DFT results

| Formula | Symmetry | Theory | Remark | E_mix (ref. TiNi3 and ZrNi3, both I4/mmm) [meV per atom] |
|---|---|---|---|---|
| ordered Zr0.5Ti0.5Ni3 | Cmmm | AM05 | doubtful: it includes the strain energy of another functional's geometry | 14.25 |